Simulation summary

Within PBE, CuSn4AuBi4 in C2 is found to have a distance from tin to the closest atom in its first coordination shell of 2.794 angstrom and a distance from Sn to its farthest first-shell neighbor of 3.386 angstrom.
Within PBE+D3(BJ), Sn4S3Se5 in Cm is found to have a distance from tin to the closest atom in its first coordination shell of 2.593 angstrom and a distance from Sn to its farthest first-shell neighbor of 2.724 angstrom.